When As2S5 (amorphous) is measured, the refractive index is 2.2 (at 633 nm). We ran r²SCAN+rVV10 shifted to the HSE06 gap on As2S5 in Fdd2 and found that its n_a(589 nm) is 2.50, its b-axis refractive index at 589 nm is 2.81 and its refractive index along the c axis at 589 nm is 2.36.